DFT results

| Crystal | Case | Method | Remark | Hf 4f7/2 binding energy shift relative to the substrate peak [eV] | Initial-state Hf 4f7/2 chemical shift referenced to the substrate signal [eV] | Final-state (screening) contribution to the Hf 4f7/2 binding energy shift from the substrate line [eV] |
|---|---|---|---|---|---|---|
| hydroxylated monoclinic HfO2(-111), with 2.3 terminal OH and 2.3 bridging OH per nm² | surface Hf atom (bonded to 6 O, and to O of the adsorbate; 1.8 Å below the adsorbate-free surface's top heavy atom) beside the adsorbed product of the step O-H* + O-Ti(OiPr)3* → (O)2Ti(OiPr)2* + iPrOH (earlier: Ti(OiPr)4 binds at O-H and loses OiPr as iPrOH), coverage 0.76 per nm² | r²SCAN ΔSCF on r²SCAN+rVV10 geometries | its lab check passed, but had no case like this; the product may have lower forms; less sure for a transition metal in a compound | 0.07 | 0.05 | 0.02 |